- GdAg₂FeO₄ (space group P-3m1): r2SCAN+U average QTAIM atomic volume of Ag 21.6 Å³, average QTAIM atomic volume of Gd 13.7 Å³, average QTAIM atomic volume of Fe 9.0 Å³, average QTAIM atomic volume of O 13.3 Å³
- KHS₃ (space group P2₁): r2SCAN dNN(H–S) 1.41 Å, dNN(S–S) 2.06 Å, dNN(K–S) 3.18 Å
- NiNb₄C₂S₄ (space group P2/m): r2SCAN V/N 14.7 Å^3/atom
- BaAg₂SiTeSe₃ (space group P1): r2SCAN+rVV10 calculated minimum direct energy gap 0.69 eV, calculated SOC-corrected band gap 0.69 eV